{"formula": "W4NiRhAl6", "sg": "P-3m1", "xc": "PET-OMat-S (machine-learned potential)", "elastic constant C44 [GPa]": 75.67, "Poisson's ratio (Hill average)": 0.275, "longitudinal speed of sound in a polycrystal [km/s]": 5.473, "transverse speed of sound in a polycrystal [km/s]": 3.050, "elastic Debye temperature [K]": 416.6}
{"formula": "In2CF2", "sg": "P-3m1", "xc": "r²SCAN", "elastic constant C44 [GPa]": 66.88, "Poisson's ratio (Hill average)": 0.312, "longitudinal speed of sound in a polycrystal [km/s]": 5.364, "transverse speed of sound in a polycrystal [km/s]": 2.803, "elastic Debye temperature [K]": 395.5}
{"formula": "Ti3Sn", "sg": "Pm-3m", "xc": "r²SCAN", "elastic constant C44 [GPa]": 97.20, "Poisson's ratio (Hill average)": 0.319}
{"formula": "Ti4NbN5", "sg": "I4/mmm", "xc": "MACE-MPA-0 (machine-learned potential)", "elastic constant C44 [GPa]": 106.6, "Poisson's ratio (Hill average)": 0.260, "longitudinal speed of sound in a polycrystal [km/s]": 8.691, "transverse speed of sound in a polycrystal [km/s]": 4.948, "elastic Debye temperature [K]": 764.0}
{"formula": "CaFeSb2O6", "sg": "R3", "xc": "PBEsol", "elastic constant C44 [GPa]": 50.87, "largest spin moment on one atom [μB]": 3.637, "transverse speed of sound in a polycrystal [km/s]": 2.369, "elastic Debye temperature [K]": 334.7}
{"formula": "TlInF6", "sg": "R-3", "xc": "PET-MAD-S 1.6 (machine-learned potential)", "elastic constant C44 [GPa]": 30.94, "Poisson's ratio (Hill average)": 0.237, "longitudinal speed of sound in a polycrystal [km/s]": 2.925, "transverse speed of sound in a polycrystal [km/s]": 1.718, "elastic Debye temperature [K]": 230.1}
{"formula": "La2SnN2Se2", "sg": "I4/mmm", "xc": "PET-OMat-S+D3(BJ) (machine-learned potential)", "elastic constant C44 [GPa]": 39.74, "Poisson's ratio (Hill average)": 0.258, "longitudinal speed of sound in a polycrystal [km/s]": 4.846, "transverse speed of sound in a polycrystal [km/s]": 2.767, "elastic Debye temperature [K]": 339.6}
{"formula": "Sc5HfAu4", "sg": "P4/mmm", "xc": "PET-OMat-S (machine-learned potential)", "elastic constant C44 [GPa]": 51.75, "Poisson's ratio (Hill average)": 0.342, "longitudinal speed of sound in a polycrystal [km/s]": 3.784, "transverse speed of sound in a polycrystal [km/s]": 1.855, "elastic Debye temperature [K]": 227.1}
{"formula": "LaInS2", "sg": "R-3m", "xc": "PET-MAD-S 1.6 (machine-learned potential)", "elastic constant C44 [GPa]": 16.94, "Poisson's ratio (Hill average)": 0.322, "longitudinal speed of sound in a polycrystal [km/s]": 3.962, "transverse speed of sound in a polycrystal [km/s]": 2.031, "elastic Debye temperature [K]": 220.2}
{"formula": "EuAg2GeSi", "sg": "I4mm", "xc": "PET-OMat-S (machine-learned potential)", "elastic constant C44 [GPa]": 44.72, "Poisson's ratio (Hill average)": 0.272, "longitudinal speed of sound in a polycrystal [km/s]": 3.940, "transverse speed of sound in a polycrystal [km/s]": 2.205, "elastic Debye temperature [K]": 267.2}
{"formula": "KCd2Hg2Sb3", "sg": "R-3m", "xc": "PET-MAD-S 1.6 (machine-learned potential)", "elastic constant C44 [GPa]": 10.28, "Poisson's ratio (Hill average)": 0.270, "longitudinal speed of sound in a polycrystal [km/s]": 2.593, "transverse speed of sound in a polycrystal [km/s]": 1.456, "elastic Debye temperature [K]": 151.7}
{"formula": "CdPb4S4Se", "sg": "R3m", "xc": "PET-OMAD-S (machine-learned potential)", "elastic constant C44 [GPa]": 33.56, "Poisson's ratio (Hill average)": 0.328, "longitudinal speed of sound in a polycrystal [km/s]": 3.333, "transverse speed of sound in a polycrystal [km/s]": 1.688, "elastic Debye temperature [K]": 192.8}
{"formula": "CsKZn2Bi2", "sg": "P-3m1", "xc": "BLYP", "elastic constant C44 [GPa]": 8.41, "Poisson's ratio (Hill average)": 0.259, "longitudinal speed of sound in a polycrystal [km/s]": 2.674, "transverse speed of sound in a polycrystal [km/s]": 1.526, "elastic Debye temperature [K]": 149.2}
{"formula": "ZrMnGaC", "sg": "P-6m2", "xc": "PET-OMat-S (machine-learned potential)", "elastic constant C44 [GPa]": 91.43, "Poisson's ratio (Hill average)": 0.258, "longitudinal speed of sound in a polycrystal [km/s]": 5.928, "transverse speed of sound in a polycrystal [km/s]": 3.385, "elastic Debye temperature [K]": 465.0}
{"formula": "Mo6SnPb", "sg": "P4/mmm", "xc": "PET-MAD-S 1.6 (machine-learned potential)", "elastic constant C44 [GPa]": 81.42, "Poisson's ratio (Hill average)": 0.357, "longitudinal speed of sound in a polycrystal [km/s]": 5.066, "transverse speed of sound in a polycrystal [km/s]": 2.390, "elastic Debye temperature [K]": 311.8}
{"formula": "MgCo2F6", "sg": "P-31m", "xc": "CHGNet 0.3.0 (machine-learned potential)", "remark": "doubtful: it relaxed to a cell whose proportions differ from the given one's by over 8%", "elastic constant C44 [GPa]": 26.13, "Poisson's ratio (Hill average)": 0.346, "longitudinal speed of sound in a polycrystal [km/s]": 4.635, "transverse speed of sound in a polycrystal [km/s]": 2.250, "elastic Debye temperature [K]": 331.5}
{"formula": "LiNiC2O6", "sg": "R-3", "xc": "PET-OMat-S (machine-learned potential)", "elastic constant C44 [GPa]": 20.51, "Poisson's ratio (Hill average)": 0.234, "longitudinal speed of sound in a polycrystal [km/s]": 5.778, "transverse speed of sound in a polycrystal [km/s]": 3.406, "elastic Debye temperature [K]": 528.3}
{"formula": "Mg2PdGaO6", "sg": "R3", "xc": "SevenNet-l3i5 (machine-learned potential)", "elastic constant C44 [GPa]": 48.39, "Poisson's ratio (Hill average)": 0.358, "longitudinal speed of sound in a polycrystal [km/s]": 6.719, "transverse speed of sound in a polycrystal [km/s]": 3.156, "elastic Debye temperature [K]": 482.1}
{"formula": "Sc4Ni3In", "sg": "R-3m", "case": "in the Sc4Pd3In lattice", "xc": "PET-OMat-S (machine-learned potential)", "elastic constant C44 [GPa]": 20.97, "Poisson's ratio (Hill average)": 0.344, "longitudinal speed of sound in a polycrystal [km/s]": 4.278, "transverse speed of sound in a polycrystal [km/s]": 2.085, "elastic Debye temperature [K]": 259.8}
{"formula": "Mo2CrN", "sg": "P6_3/mmc", "xc": "SevenNet-0 (machine-learned potential)", "elastic constant C44 [GPa]": 4.66, "Poisson's ratio (Hill average)": 0.451}
{"formula": "TiFe3Ga2", "sg": "P4/mmm", "xc": "PET-OMat-S (machine-learned potential)", "elastic constant C44 [GPa]": 84.13, "Poisson's ratio (Hill average)": 0.278, "longitudinal speed of sound in a polycrystal [km/s]": 5.479, "transverse speed of sound in a polycrystal [km/s]": 3.037, "elastic Debye temperature [K]": 434.5}
{"formula": "InAlW2O8", "sg": "P-3m1", "xc": "MACE-MPA-0 (machine-learned potential)", "elastic constant C44 [GPa]": 24.01, "Poisson's ratio (Hill average)": 0.212, "longitudinal speed of sound in a polycrystal [km/s]": 4.121, "transverse speed of sound in a polycrystal [km/s]": 2.491, "elastic Debye temperature [K]": 316.0}
{"formula": "Nb3CoNi2Si3", "sg": "P3m1", "xc": "MACE-MPA-0 (machine-learned potential)", "elastic constant C44 [GPa]": 69.89, "Poisson's ratio (Hill average)": 0.348, "longitudinal speed of sound in a polycrystal [km/s]": 6.035, "transverse speed of sound in a polycrystal [km/s]": 2.913, "elastic Debye temperature [K]": 393.7}
{"formula": "HfZn", "sg": "P4/nmm", "xc": "SevenNet-l3i5 (machine-learned potential)", "remark": "doubtful: it relaxed to a cell whose proportions differ from the given one's by over 8%", "elastic constant C44 [GPa]": 50.82, "Poisson's ratio (Hill average)": 0.382, "longitudinal speed of sound in a polycrystal [km/s]": 3.564, "transverse speed of sound in a polycrystal [km/s]": 1.556, "elastic Debye temperature [K]": 197.8}